{"formula": "CdNbAu2", "sg": "P4/mmm", "xc": "SevenNet-0 (machine-learned potential)", "minimum optical phonon frequency ω_min at the Γ point (imaginary modes negative) [cm⁻¹]": 48.62}
{"formula": "MgAu2Sn", "sg": "P4/mmm", "xc": "BEEF-vdW", "remark": "doubtful", "average vF [10⁵ m/s]": 10.69}